* KRh2P2 (I4/mmm): rVV10 formation energy -0.72 eV/atom